Simulation summary

[r²SCAN+rVV10] clean InN(0001)-2×2 with In adatoms, neutral O atom on N's site, 1.30 nm² cell (remark: the polar slab has an unscreened field): ⟨d(O–host)⟩ for O in atomic layer 2 = 2.29 Å, mean length of the O atom's bonds to the host (in the fourth atomic layer) = 2.22 Å, mean bond length ⟨d(O–host)⟩ for O at a site in the 6th atomic layer = 2.22 Å
[r²SCAN+rVV10] clean GaN(10-10) surface under −3.0% in-plane strain, neutral O atom on N's site, 1.24 nm² surface cell (remark: the reference has a trapped carrier, so it depends on that one's depth): mean bond distance from O in the top atomic layer to neighbouring host atoms = 1.88 Å, mean length of the O atom's bonds to the host (in the fourth atomic layer) = 1.98 Å, mean bond length ⟨d(O–host)⟩ for O at a site in the 6th atomic layer = 2.00 Å
[r²SCAN+rVV10] 4H-SiC(0001) covered by adsorbed hydrogen, neutral O atom on C's site, 0.98 nm² supercell (remark: includes a rearrangement of the surface): mean length of the O atom's bonds to the host (in the second atomic layer) = 1.80 Å, mean length of the O atom's bonds to the host (in the fourth atomic layer) = 1.82 Å, mean length of the O atom's bonds to the host (in the sixth atomic layer) = 1.82 Å